BaHf(BO3)2 (space group R-3c); r2SCAN; stabilisation energy of the self-trapped hole relative to the delocalised hole 0.72 eV; separation between the STH level and the top of the valence band 1.98 eV
weberite-type Na₂Te₂O₇; r2SCAN; stabilisation energy of the self-trapped hole relative to the delocalised hole 0.79 eV; separation between the STH level and the top of the valence band 1.90 eV
Si₃C₂N₆ (space group R3̄c); r2SCAN (remark: no self-trapped carrier was found); stabilisation energy of the self-trapped hole relative to the delocalised hole 0.00 eV
ThB₂O₅ (space group C2/c); r2SCAN; stabilisation energy of the self-trapped hole relative to the delocalised hole 0.71 eV; separation between the STH level and the top of the valence band 2.32 eV
LiNO3 (space group R-3c); r2SCAN; stabilisation energy of the self-trapped hole relative to the delocalised hole 0.96 eV; separation between the STH level and the top of the valence band 2.07 eV
ZnSiB₂O₆ (space group R3̄); r2SCAN; stabilisation energy of the self-trapped hole relative to the delocalised hole 0.74 eV; separation between the STH level and the top of the valence band 2.30 eV
sodium bismuth tungstate (space group I4̄); r2SCAN; stabilisation energy of the self-trapped hole relative to the delocalised hole 0.16 eV; separation between the STH level and the top of the valence band 1.33 eV
Li2PO2N (space group Cmc21); r2SCAN; stabilisation energy of the self-trapped hole relative to the delocalised hole 0.87 eV; separation between the STH level and the top of the valence band 2.03 eV